DFT results

According to r2SCAN+rVV10, a Pb atom occupying a Sb lattice site in tetradymite-type Sb2SeTe2 (1 in 14) has an energy of substitution of -0.4 eV.
At the HSE06 level, the (110) surface of tetragonal VPd2Ag intermetallic [P4/mmm, no. 123] (3.9 Å film) shows a work function Φ of 4.5 eV.
According to SevenNet-l3i5 (machine-learned potential), rhombohedral Ba4SiGe [R-3m, no. 166] (remark: without LO-TO splitting) has a highest-frequency Γ mode without LO–TO splitting of 110 1/cm.
According to LDA, a slab cut parallel to the (100) plane of Ca3Mg2Al7 intermetallic (about 14 Å thick (on the ordered crystal's own axes), with Sn for the outermost Al) (remark: doubtful: a label or description may not fit the structure that was computed) has a work function Φ of 3.6 eV.
At the MS1 level, a (110) film of Cu8Sb (about 11 Å thick) shows a work function Φ of 4.5 eV.
According to r²SCAN, a neutral N-on-C antisite defect in a sheet of CoC4N2H4Cl2 (26-atom cell) has a total spin magnetic moment of the cell of 7 μB and a largest atomic spin magnetic moment of 2.629 μB.
At the MACE-MPA-0 (machine-learned potential) level, a neutral Au-on-La antisite defect (next to 7 Pt) in orthorhombic La4Pt3Au intermetallic [Pmm2, no. 25] (32-atom cell, from the pure elements) shows a formation energy E_f of 1.7 eV.
According to LDA, RbNaLiAsCl6 [R3] (remark: doubtful: it includes the strain energy of another functional's geometry) has a RbLi2AsCl6–RbNa2AsCl6 mixing energy (R-3 endmembers as reference) of 5.109 meV per atom.
At the PBEsol level, a neutral Si-site vacancy (site 2 of 3) in trigonal cobalt silicide (CoSi4) [P3_121, no. 152] (30-atom cell, Si-rich) shows a formation energy E_f of 2.1 eV.
At the r²SCAN level, monoclinic Pd2Co2Ni2Si2Ge [Pm, no. 6] (remark: doubtful: a missing or small moment may come from starting with too little spin, or none) shows a density ρ of 8.704 g/cm^3, an average nearest-neighbor distance of 2.316 angstrom, a lattice parameter a of 5.940 angstrom, a unit cell dimension b of 3.518 angstrom and a unit cell dimension c of 5.963 angstrom.
According to mBEEF, Pd5Se2 [C2/c] (remark: doubtful: it includes the strain energy of another functional's geometry) has a formation energy from the elements of -0.2 eV/atom.
At the MACE-MPA-0 (machine-learned potential) level, Sc3O [R-3c] shows a formation energy from the elements of -1.5 eV/atom.
At the PBEsol level, the (100) surface of tetragonal yttrium ruthenium silicide (YRuSi) [P4/nmm, no. 129] (10.4 Å film) shows a density of states N(E) averaged over approximately EF ± 0.2 eV of 0.851 states/eV per atom.
According to r²SCAN, tetragonal Cd4MnS4Se [I-4, no. 82] has a harmonic average of the effective mass of holes over crystal directions of 0.339 m₀ and a largest atomic spin magnetic moment of 4.369 μB.
According to PBEsol+D3(BJ), tetragonal BaTeSe2 [P4mm, no. 99] has a formation energy from the elements of -1.1 eV/atom.
At the HSE06 level, the (110) surface of tetragonal HgGeSb2 [I-42d, no. 122] (9.0 Å film) shows a valence band maximum below the vacuum level of 4.7 eV.
At the HISS level, the (0001) surface of trigonal bismuth fluoride (BiF3) [P-3c1, no. 165] (3.6 Å film) shows a calculated bandgap of 5.7 eV.
At the PBEsol level, tetragonal calcium indium iridium germanide (CaIn2Ir4Ge4) [I-42m, no. 121] (remark: without LO-TO splitting) shows a highest-frequency Γ mode without LO–TO splitting of 306 1/cm.
At the PBEsol+SOC level, tetragonal tantalum palladium antimonide (TaPd9Sb2) [P4/mmm, no. 123] shows a formation energy from the elements of -0.4 eV/atom.
At the HSE06 level, monoclinic Cd4MgZn3S2Te6 [Cm, no. 8] (remark: doubtful: it includes the strain energy of another functional's geometry) shows a Cd2Zn2STe3–Cd2Mg2STe3 mixing energy (P3m1 endmembers as reference) of -19.64 meV per atom.
At the PBEsol level, the (100) surface of orthorhombic Cr5Co intermetallic [Cmmm, no. 65] (4.0 Å film) (remark: doubtful) shows a density of states N(E) averaged over approximately EF ± 0.2 eV of 1.302 states/eV per atom, a degree of spin polarisation around EF of 16.66 % and a largest atomic spin magnetic moment of 1.509 μB.
At the PBEsol level, tetragonal Ca4Mg intermetallic [P-42_1c, no. 114] shows a density of states N(E) averaged over approximately EF ± 0.2 eV of 1.254 states/eV per atom, a VRH shear modulus G of 6.99 GPa, a modulus of elasticity (Hill average) of 18.67 GPa, a c11 of 31.50 GPa, a c12 of 14.05 GPa and a c13 of 13.20 GPa.
At the PBEsol level, a neutral Y-on-Sc antisite defect in tetragonal Mg14YSc intermetallic [P4/mmm, no. 123] (64-atom cell) shows a density of states N(E) averaged over approximately EF ± 0.4 eV of 0.507 states/eV per atom.
At the LDA level, triclinic Sn6Te7S2 [P1, no. 1] shows a density of states N(E) averaged over approximately EF ± 0.4 eV of 0.473 states/eV per atom.
At the HSE12 level, a slab cut parallel to the (100) plane of CaPdBi intermetallic (about 11 Å thick (on the ordered crystal's own axes)) shows a calculated bandgap of 0.0 eV.
At the LDA level, the (110) surface of triclinic La6CN2 [P-1, no. 2] (9.2 Å film) shows a work function Φ of 2.7 eV.
At the PBEsol level, the (100) surface of Cu2NiO3 [Pmmn] (3.9 Å film) (remark: not the ground state) shows a magnetization M of 0.3 Bohr magnetons per atom.
At the r²SCAN level, monoclinic indium aluminum gallium phosphide (In3Al2GaP6) [Cm, no. 8] shows a static relative permittivity of 11.
According to PBEsol, rhombohedral tantalum cobalt iridium germanide (Ta4Co3IrGe4) [R3m, no. 160] has a formation energy from the elements of -0.2 eV/atom.
According to PBEsol, SmAu2Si2 [I4/mmm] has a density of states N(E) averaged over approximately EF ± 0.2 eV of 2.096 states/eV per atom, a degree of spin polarisation around EF of 86.65 % and a largest atomic spin magnetic moment of 5.564 μB.
At the HSE06 level, tetragonal calcium nickel antimonide (CaNiSb2) [P4/nmm, no. 129] (remark: doubtful) shows a density of states N(E) averaged over approximately EF ± 0.2 eV of 0.398 states/eV per atom.
At the PBEsol level, a Cd atom occupying an Au lattice site in hexagonal Ta4AuSiC2 [P-6m2, no. 187] (1 in 4) shows an energy of substitution of 0.5 eV.